{"compound": "CuCd2GaTe4", "space_group": "I-42m", "method": "r2SCAN+rVV10", "elastic compliance sum S11 + S12 at 0 K [1/TPa]": 19.0, "compliance coefficient S13 (0 K) [1/TPa]": -11.6, "compliance coefficient S33 (0 K) [1/TPa]": 29.1}
{"compound": "Ga4BiAs3", "space_group": "Amm2", "method": "r2SCAN+rVV10", "compliance coefficient S11 (0 K) [1/TPa]": 9.88, "compliance coefficient S22 (0 K) [1/TPa]": 9.83, "compliance coefficient S33 (0 K) [1/TPa]": 13.9, "compliance coefficient S12 (0 K) [1/TPa]": -0.25, "compliance coefficient S13 (0 K) [1/TPa]": -4.29, "compliance coefficient S23 (0 K) [1/TPa]": -4.33}
{"compound": "GaAlO3", "space_group": "R32", "method": "DFT (r2SCAN)", "elastic compliance sum S11 + S12 at 0 K [1/TPa]": 1.85, "compliance coefficient S13 (0 K) [1/TPa]": -0.55, "compliance coefficient S33 (0 K) [1/TPa]": 2.68}
{"compound": "Ga3AlO6", "space_group": "R-3", "method": "DFT (r2SCAN)", "elastic compliance sum S11 + S12 at 0 K [1/TPa]": 1.95, "compliance coefficient S13 (0 K) [1/TPa]": -0.63, "compliance coefficient S33 (0 K) [1/TPa]": 2.94}
{"compound": "MgAl10O16", "space_group": "R3m", "method": "DFT (r2SCAN)", "elastic compliance sum S11 + S12 at 0 K [1/TPa]": 2.08, "compliance coefficient S13 (0 K) [1/TPa]": -0.54, "compliance coefficient S33 (0 K) [1/TPa]": 2.94}
{"compound": "Cu2ScO4", "space_group": "I4_1/a", "method": "DFT (r2SCAN)", "elastic compliance sum S11 + S12 at 0 K [1/TPa]": 3.00, "compliance coefficient S13 (0 K) [1/TPa]": -0.97, "compliance coefficient S33 (0 K) [1/TPa]": 3.45}
{"compound": "BaCr2As2", "space_group": "I4/mmm", "method": "DFT (r2SCAN)", "elastic compliance sum S11 + S12 at 0 K [1/TPa]": 13.8, "compliance coefficient S13 (0 K) [1/TPa]": -7.57, "compliance coefficient S33 (0 K) [1/TPa]": 21.5}
{"compound": "Hf5Te4", "space_group": "I4/m", "method": "DFT (r2SCAN)", "elastic compliance sum S11 + S12 at 0 K [1/TPa]": 8.70, "compliance coefficient S13 (0 K) [1/TPa]": -4.67, "compliance coefficient S33 (0 K) [1/TPa]": 13.4}
{"compound": "Cd3Te2S", "space_group": "P3m1", "method": "r2SCAN+rVV10", "elastic compliance sum S11 + S12 at 0 K [1/TPa]": 13.1, "compliance coefficient S13 (0 K) [1/TPa]": -5.64, "compliance coefficient S33 (0 K) [1/TPa]": 18.0}
{"compound": "schiavinatoite (NbBO4)", "method": "DFT (r2SCAN)", "elastic compliance sum S11 + S12 at 0 K [1/TPa]": 2.26, "compliance coefficient S13 (0 K) [1/TPa]": -0.69, "compliance coefficient S33 (0 K) [1/TPa]": 2.03}
{"compound": "tetragonal spinel Cu2GeO4", "method": "DFT (r2SCAN)", "elastic compliance sum S11 + S12 at 0 K [1/TPa]": 3.22, "compliance coefficient S13 (0 K) [1/TPa]": -3.49, "compliance coefficient S33 (0 K) [1/TPa]": 22.2}
{"compound": "2H-molybdenum diselenide", "method": "r2SCAN+rVV10", "elastic compliance sum S11 + S12 at 0 K [1/TPa]": 4.61, "compliance coefficient S13 (0 K) [1/TPa]": -1.78, "compliance coefficient S33 (0 K) [1/TPa]": 28.6}
{"compound": "ZrCuGe2", "space_group": "P4/nmm", "method": "DFT (r2SCAN)", "elastic compliance sum S11 + S12 at 0 K [1/TPa]": 4.67, "compliance coefficient S13 (0 K) [1/TPa]": -2.22, "compliance coefficient S33 (0 K) [1/TPa]": 7.64}
{"compound": "2H-aluminum nitride", "method": "DFT (r2SCAN)", "elastic compliance sum S11 + S12 at 0 K [1/TPa]": 2.08, "compliance coefficient S13 (0 K) [1/TPa]": -0.56, "compliance coefficient S33 (0 K) [1/TPa]": 2.94}
{"compound": "Ti3GeO8", "space_group": "C222", "method": "DFT (r2SCAN)", "compliance coefficient S11 (0 K) [1/TPa]": 5.38, "compliance coefficient S22 (0 K) [1/TPa]": 7.00, "compliance coefficient S33 (0 K) [1/TPa]": 5.36, "compliance coefficient S12 (0 K) [1/TPa]": -2.11, "compliance coefficient S13 (0 K) [1/TPa]": -2.08, "compliance coefficient S23 (0 K) [1/TPa]": -2.08}
{"compound": "chalcopyrite zinc silicon arsenide", "method": "DFT (r2SCAN)", "elastic compliance sum S11 + S12 at 0 K [1/TPa]": 8.26, "compliance coefficient S13 (0 K) [1/TPa]": -3.84, "compliance coefficient S33 (0 K) [1/TPa]": 12.0}
{"compound": "hexagonal Mn3Sn", "space_group": "P6_3/mmc", "method": "DFT (r2SCAN)", "elastic compliance sum S11 + S12 at 0 K [1/TPa]": 6.26, "compliance coefficient S13 (0 K) [1/TPa]": -1.44, "compliance coefficient S33 (0 K) [1/TPa]": 6.69}
{"compound": "BaAl4Sb2O12", "space_group": "I4/m", "method": "DFT (r2SCAN)", "elastic compliance sum S11 + S12 at 0 K [1/TPa]": 3.21, "compliance coefficient S13 (0 K) [1/TPa]": -0.77, "compliance coefficient S33 (0 K) [1/TPa]": 3.01}
{"compound": "CaLu2O4", "space_group": "Pnma", "method": "DFT (r2SCAN)", "compliance coefficient S11 (0 K) [1/TPa]": 6.29, "compliance coefficient S22 (0 K) [1/TPa]": 3.79, "compliance coefficient S33 (0 K) [1/TPa]": 4.40, "compliance coefficient S12 (0 K) [1/TPa]": -1.28, "compliance coefficient S13 (0 K) [1/TPa]": -0.93, "compliance coefficient S23 (0 K) [1/TPa]": -0.94}
{"compound": "CuAu-I-type Ga2SbAs", "method": "r2SCAN+rVV10", "elastic compliance sum S11 + S12 at 0 K [1/TPa]": 9.49, "compliance coefficient S13 (0 K) [1/TPa]": -4.16, "compliance coefficient S33 (0 K) [1/TPa]": 13.6}
{"compound": "MnFeGe", "space_group": "P-3m1", "method": "DFT (r2SCAN)", "elastic compliance sum S11 + S12 at 0 K [1/TPa]": 3.44, "compliance coefficient S13 (0 K) [1/TPa]": -1.35, "compliance coefficient S33 (0 K) [1/TPa]": 10.2}
{"compound": "YPt2B", "space_group": "P6222", "method": "DFT (r2SCAN)", "elastic compliance sum S11 + S12 at 0 K [1/TPa]": 4.28, "compliance coefficient S13 (0 K) [1/TPa]": -2.48, "compliance coefficient S33 (0 K) [1/TPa]": 7.34}
{"compound": "Li4Ta3NbO12", "space_group": "R3", "method": "DFT (r2SCAN)", "elastic compliance sum S11 + S12 at 0 K [1/TPa]": 4.32, "compliance coefficient S13 (0 K) [1/TPa]": -1.23, "compliance coefficient S33 (0 K) [1/TPa]": 4.47}
{"compound": "inverse spinel zinc orthostannate", "space_group": "Imma", "method": "DFT (r2SCAN)", "compliance coefficient S11 (0 K) [1/TPa]": 6.60, "compliance coefficient S22 (0 K) [1/TPa]": 4.41, "compliance coefficient S33 (0 K) [1/TPa]": 8.77, "compliance coefficient S12 (0 K) [1/TPa]": -0.30, "compliance coefficient S13 (0 K) [1/TPa]": -3.84, "compliance coefficient S23 (0 K) [1/TPa]": -2.58}